Calculations on Na2Se2 [P63/mmc, no. 194] with r2SCAN+rVV10 yield a static dielectric constant of 8.0.

Calculations on Rb8Ag2PbBi5 [P1, no. 1] with r2SCAN+rVV10 yield a density of 5.47 g/cm³, an atomization energy per atom of 2.19 eV per atom and a density of states at the Fermi level of 0.19 per eV per atom.

With DFT-r2SCAN, we obtain for TaSiSb [P4/nmm] a formation energy of -0.31 eV per atom.

With rev-vdW-DF2, we obtain for BeHfF6 [P1, no. 1] a formation energy of -3.63 eV per atom.

Calculations on CdIn2Te3 [P3m1, no. 156] with r2SCAN with spin-orbit coupling yield a single-axis share of the spin texture at the conduction band minimum in r²SCAN of 50 %, a CBM spin splitting (r2SCAN) of 22 meV, a single-axis spin fraction at the valence band edge in r²SCAN of 50 %, a valence-band-edge spin splitting calculated with r²SCAN of 5 meV and a r²SCAN conduction-band-edge Rashba constant of 0.92 eV Å.

Calculations on HfOsGe [Pnma, no. 62] (element: Ge) with a learned potential, harmonic, on a structure that the potential relaxed and DFT didn't yield a MLIP-predicted lowest ω_opt(Γ) (< 0 if imaginary) of 63 cm⁻¹, a highest zone-centre mode wavenumber from an ML force field neglecting LO/TO splitting of 284 cm⁻¹, a minimum phonon frequency over cell-doubling q-points with a machine-learned interatomic potential (negative values denote imaginary frequencies) of 49 cm⁻¹, a frequency of the most unstable phonon mode with a machine-learned interatomic potential (negative, or 0 if all modes are stable) of 0 cm⁻¹, a maximum phonon frequency (machine-learning potential) of 284 cm⁻¹ and an average phonon frequency from a machine-learning interatomic potential of 161 cm⁻¹.

Calculations on NaLiGa2S4 [I-4] with r2SCAN+rVV10 yield a shear modulus G of 15.9 GPa and a modulus of elasticity of 42.7 GPa.

Calculations on TlAuO2 [Cmcm, no. 63] with G₀W₀@r2SCAN (with r2SCAN's spin-orbit coupling added) yield a computed E_g^dir (G0W0+SOC) of 2.56 eV and a computed G0W0+SOC direct–fundamental gap difference of 0.30 eV.